{"compound": "wurtzite ZnO", "space_group": "P63mc", "system": "N on O's site, charge 0, spin 1/2, about Cs symmetry, nucleus: Zn with 1 N at 1.96 Å and 3 O at 1.97 to 1.99 Å, 1.96 Å from the atom with the most spin", "method": "HSE06", "remark": "its structure isn't quite that of the measured centre", "zinc-67 nuclear quadrupole coupling constant (NQCC) [MHz]": -8.39, "η": 0.06, "net spin within the atom's Voronoi cell [electrons]": 0.022, "spin-up minus spin-down s occupation in the atom's PAW sphere [electrons]": -0.003, "N_p↑ − N_p↓ in the atom's PAW sphere [electrons]": 0.003, "d-projected spin magnetization within the atom's PAW sphere [electrons]": 0.023}
{"compound": "IGZO (InGaZnO4)", "space_group": "P2/m", "system": "complex of Al replacing Ga and Zn on the Ga site, Ga and Zn ordered in rows, charge 0, spin 1/2, about Cs symmetry, nucleus: Zn with 4 O at 1.94 to 1.99 Å, part of the defect, 2.54 Å from the atom with the most spin", "method": "PBEsol on HSE06 geometries", "zinc-67 nuclear quadrupole coupling constant (NQCC) [MHz]": 8.50, "net spin within the atom's Voronoi cell [electrons]": 0.031}